- glassy Co67B33 (at.%): r2SCAN (remark: a learned potential made the glass) harmonic heat capacity at 500 K 0.534 J/g·K, harmonic heat capacity at 600 K 0.547 J/g·K
- SiO2–CaO–BaO glass (57 mol% SiO2, 24 mol% CaO, 19 mol% BaO): r2SCAN+rVV10 (remark: a learned potential made the glass; this method failed its lab check; its conductivities tend to be low) harmonic (Allen-Feldman) thermal conductivity at 600 K 0.735 W/m·K